Within DFT-r2SCAN, ZrP12 (Fm-3m) is found to have an atomic volume of 19.5 Å3/atom.
1T-NbS2 (P-3m1) was studied in rMS-RPBEl, where its DOS near E_F (about ±0.2 eV) equals 0.591 states/eV per atom and its average electron speed at the Fermi level equals 4.558 10⁵ m/s.
VMo4Sn (Cmmm) (at 6 GPa) was studied in rev-vdW-DF2, where its DOS near E_F (about ±0.2 eV) equals 0.985 states/eV per atom.
WCoFe6 (Fmmm) was studied in DFT-PBEsol (remark: doubtful), where its mass density equals 11.15 g/cm3, its average nearest-neighbor distance equals 2.379 Å, its lattice parameter along the a axis equals 4.933 Å, its unit cell dimension b equals 7.002 Å, its c equals 9.969 Å and its ⟨d_NN⟩ (Fe site, 12-fold coordination) equals 2.472 Å.
Within DFT (LDA), C4H10F4SiS2 (P2_1/c) (on the lattice of C4H10F4GeS2) is found to have a conduction-band effective mass of 1.32 m_0.
Within DFT-PBEsol, tetragonal CsPbBr3 is found to have an onset of the high-absorption region (α ≥ 10/μm) of 2.748 eV, an optical reflectivity at a wavelength of 589 nm of 19.55 %, a n at 589 nm of 2.578, an extinction coefficient k at 589 nm of 0.130, a n at 193 nm of 1.791 and an extinction coefficient k at 193 nm of 0.725.
1T-WS2 (P-3m1) was studied in r2SCAN+rVV10, where its DOS near E_F (about ±0.2 eV) equals 0.375 states/eV per atom and its average electron speed at the Fermi level equals 4.546 10⁵ m/s.
Zr3V2C3N2 (I4/mmm) was studied in r2SCAN+SOC, where its DOS near E_F (about ±0.2 eV) equals 0.500 states/eV per atom.
ZnZrF6 (R-3) was studied in DFT-r2SCAN, where its atomic volume equals 14.4 Å3/atom.
Within revM06, H4PdO2I2 (Pmna) (at 2.5 GPa) is found to have an onset of the high-absorption region (α ≥ 10/μm) of 3.856 eV, an optical reflectivity at a wavelength of 589 nm of 14.10 %, a n at 589 nm of 2.202, an extinction coefficient k at 589 nm of 0.000, a n at 193 nm of 1.362 and an extinction coefficient k at 193 nm of 0.976.
CoPt3Ni4 (Imm2) (+2% biaxial strain in the (100) plane, other dimensions held) was studied in EAM (force field), where its E_strained − E_unstrained equals 12.34 meV atom⁻¹ and its average of the two in-plane principal stresses (tension taken as positive) equals 7.794 GPa.
Mg4ZnSe5 (R-3m) was studied in BEEF-vdW, where its calculated E_g equals 1.04 eV.